Simulation summary

Compound  Symmetry  Theory  Result
Co2Si3  P-3m1, trigonal  DFT (LDA)  mean density of states in a window of roughly ±0.2 eV centred on E_F 0.312 states/eV per atom
CoCaSb2  P4/nmm, tetragonal  HISS  mean density of states in a window of roughly ±0.2 eV centred on E_F 0.276 states/eV per atom; spin polarisation of the electronic states near the Fermi level 20.38 %; maximum site-projected spin moment 1.871 Bohr magnetons